monoclinic HfO₂, W–Sc complex (W(Hf)–Sc(Hf)), charge +1, atom: W with 7 O at 1.86 to 2.21 Å, part of the defect by PBEsol ΔSCF on r2SCAN geometries (remark: such values missed their lab check, which had only other elements) -> W 4f XPS chemical shift vs. W on the Hf site (q = +2) -0.27 eV
metal–insulator–metal stack of o-Hf₀.₅Zr₀.₅O₂ and two W(001) contacts, enriched in oxygen by 6.0 atoms per nm², W atom (bonded to 1 C at 1.92 Å, 2 O at 2.00 to 2.15 Å and 5 W at 2.71 to 3.40 Å; bonded to the added C; 0.3 Å outside the electrode's outer plane that the polarization points towards) at C on O's site (in the electrode's outer plane that the polarization points towards) in a stack by r2SCAN ΔSCF (remark: atoms' shifts narrowly missed their lab check; one small model of the interface; the stack has a lower, rebuilt form; atoms move off their sites) -> W 4f binding energy shift with respect to the same atom without the defect 0.01 eV